1. ordered Zr$_{0.5}$Ti$_{0.5}$Si$_2$ (C2/m): DFT-PBE (remark: doubtful: it includes the strain energy of another functional's geometry) formation energy per atom -0.59 eV per atom
2. MoO$_3$-II, substitutional nitrogen on the oxygen site (site 2 of 3), 1 of 24 replaced: r2SCAN+rVV10 cell spin magnetic moment 1 Bohr magnetons, maximum site-projected spin moment 0.619 Bohr magnetons
3. Ru3Ga4 (P-1), neutral Ga vacancy (6-fold site), 35-atom cell, Ga-rich: DFT-PBEsol E$_f$ 2.14 eV
4. MoS2, Re substituting for Mo in a sheet, 8.33% Re: TPSS workfunction 4.10 eV
5. Pt, neutral single vacancy, periodic cell with 27 atoms: DFT-PBE average DOS within approximately ±0.4 eV of the Fermi level 1.501 states/eV per atom
6. WSSe (P-3m1), As substituting for Se, 1 in 8: PET-OMAD-S+D3(BJ) (machine-learned potential) energy of substitution 1.00 eV
7. GeSi2N4 (Imma): PBEsol+D3 calculated maximum gap around the Fermi energy 1.741 eV, calculated energy gap between occupied and unoccupied states 1.741 eV
8. AlGaO$_3$ (R3): DFT-PBEsol polycrystalline shear modulus in the Voigt-Reuss-Hill approximation 108.5 GPa, Young's modulus (Voigt–Reuss–Hill average) 273.2 GPa, elastic stiffness c11 411.3 GPa, elastic stiffness c12 149.5 GPa, elastic stiffness c13 80.29 GPa, elastic stiffness c33 298.5 GPa
9. TiO$_2$-B: HSEsol calculated E$_g$^dir 4.460 eV [experimental value: TiO2 (anatase, I41/amd): smallest direct gap 3.5 eV]
10. Sc$_2$SeTe$_2$, substitutional germanium on the scandium site (3-fold site) in a sheet, 25% Ge substitution: DFT-PBE calculated maximum gap around the Fermi energy 0.359 eV, calculated energy gap between occupied and unoccupied states 0.000 eV
11. WAsI (Pm): r2SCAN+D3(BJ) unit cell dimension a 6.242 Å, b-axis lattice constant 3.429 Å, c-axis lattice parameter 13.21 Å, density 9.063 g/cc, nearest-neighbor distance averaged over all atoms 2.636 Å, conventional unit cell angle β 90.78 degrees
12. Sr2HfZrO6 (I4/m), (100) surface, 5.7 Å film: optB88-vdW (remark: doubtful: it includes the strain energy of another functional's geometry) surface energy γ 1.38 J/m2